1. monoclinic C6H10N2S2 (C2/c, monoclinic): r2SCAN+rVV10 size of the S NMR quadrupolar coupling C_Q 34.8 MHz, highest-frequency S NQR line 19.4 MHz